Simulation summary

Y₂FeCo₃Si₄ (P4̄m2), Cu-for-Co substitution (site 2 of 3), 1/12 substitution by PBEsol → substitution energy 1.00 eV
MgAg₂SiSSe₃ (010) (Cm), 4.1 Å slab by SevenNet-0+D3(BJ) (machine-learned potential) → surface energy 0.55 J/m²
Pd2Ag2Zn (I4/mmm) by r2SCAN → density of states within about 0.4 eV of the Fermi level 0.242 states/eV per atom, shear modulus (Hill average) 43.48 GPa, Young's modulus (Hill average) 117.6 GPa, Poisson's ratio (Hill average) 0.353, longitudinal speed of sound in a polycrystal 4.241 km/s, transverse speed of sound in a polycrystal 2.023 km/s
Mo₂GeSi₃ (110) (P4mm), 9.1 Å slab by HSE06 (remark: doubtful: it includes the strain energy of another functional's geometry) → surface energy 2.33 J/m²